Task: estimate the r²SCAN ΔSCF on r²SCAN+rVV10 geometries result for a surface Zn atom (bonded to 3 O, and to N of the adsorbate; 1.3 Å below the adsorbate-free surface's top heavy atom) beside reacted trisilylamine (split into H8NSi3 (on O and Zn) and H (on Zn)) on hydroxyl-terminated wurtzite ZnO(0001) with bridging OH at a surface density of 5.6 nm⁻² (coverage = 0.92/nm2) (remark: its lab check passed, but had no case like this; the slab has an unscreened polarization field; the slab's own field lowers the top's lines by roughly 0.2 eV against the substrate's; other products may be lower).
Answer: Zn 2p3/2 binding energy shift relative to the substrate peak 0.42 eV and initial-state contribution to the substrate-referenced zinc 2p3/2 binding-energy shift 0.42 eV